Formula & Symmetry & Case & Theory & Remark & Result \\
\hline
Tl$_{3}$BSe$_{3}$ & P2$_{1}$/m & Si replacing B & r2SCAN+rVV10 with HSE06 band edges & - & number of unpaired electrons in the +1 charge state 0.00; number of unpaired electrons in the 0 charge state 1; number of unpaired electrons in the -1 charge state 0.00 \\
PtIn$_{6}$Ge$_{2}$O$_{9}$ & Fm-3m & Pt on the In site & r2SCAN with HSE06 band edges & - & number of unpaired electrons in the -2 charge state 1; number of unpaired electrons in the -3 charge state 0.00 \\
Ca$_{3}$Si$_{8}$P$_{14}$ & P2$_{1}$/c & Se replacing P, 4e site (0.41, 0.1, 0.29) & r2SCAN with HSE06 band edges & - & number of unpaired electrons in the +1 charge state 0.00; number of unpaired electrons in the 0 charge state 1; number of unpaired electrons in the -1 charge state 0.00 \\
rhombohedral SbI$_{3}$ & R-3 & Se replacing I & r2SCAN+rVV10 with HSE06 band edges & further charges may be stable & number of unpaired electrons in the +2 charge state 1; number of unpaired electrons in the -1 charge state 0.00 \\
orthorhombic Ba$_{2}$SiO$_{4}$ & Pnma & Si self-interstitial & r2SCAN with HSE06 band edges & further charges may be stable & number of unpaired electrons in the +4 charge state 0.00; number of unpaired electrons in the +2 charge state 0.00; number of unpaired electrons in the +1 charge state 1; number of unpaired electrons in the -1 charge state 1; number of unpaired electrons in the -2 charge state 0.00 \\
RhGeTe & Pbca & N replacing Te & r2SCAN with HSE06 band edges & - & number of unpaired electrons in the 0 charge state 1; number of unpaired electrons in the -1 charge state 0.00 \\
Sr$_{3}$AlSb$_{3}$ & Cmce & Si replacing Al & r2SCAN+rVV10 with HSE06 band edges & - & number of unpaired electrons in the +1 charge state 0.00; number of unpaired electrons in the 0 charge state 1 \\
TlTaS$_{3}$ & Pnma & S self-interstitial & r2SCAN with HSE06 band edges & further charges may be stable & number of unpaired electrons in the +4 charge state 0.00; number of unpaired electrons in the +3 charge state 1; number of unpaired electrons in the +2 charge state 0.00; number of unpaired electrons in the 0 charge state 0.00 \\
Cu$_{2}$CdSiTeSe$_{3}$ & Cm & P replacing Si & r2SCAN with HSE06 band edges & - & number of unpaired electrons in the +1 charge state 0.00; number of unpaired electrons in the 0 charge state 1; number of unpaired electrons in the -1 charge state 0.00 \\
Al$_{3}$BC$_{3}$ & P6$_{3}$cm & Si replacing B, Wyck. 4b, frac. coords. 1/3 2/3 0.26 & r2SCAN with HSE06 band edges & further charges may be stable & number of unpaired electrons in the +1 charge state 0.00; number of unpaired electrons in the -1 charge state 0.00; number of unpaired electrons in the -2 charge state 1; number of unpaired electrons in the -3 charge state 0.00 \\
Tb$_{2}$Ti$_{2}$O$_{5}$S$_{2}$ & I4/mmm & N replacing S & r2SCAN with HSE06 band edges & - & number of unpaired electrons in the +3 charge state 0.00; number of unpaired electrons in the +2 charge state 1; number of unpaired electrons in the +1 charge state 0.00; number of unpaired electrons in the -1 charge state 0.00 \\
KZn2(BO3)Cl2 & R32 & Cl vacancy & r2SCAN with HSE06 band edges & - & number of unpaired electrons in the +1 charge state 0.00; number of unpaired electrons in the 0 charge state 1; number of unpaired electrons in the -1 charge state 0.00 \\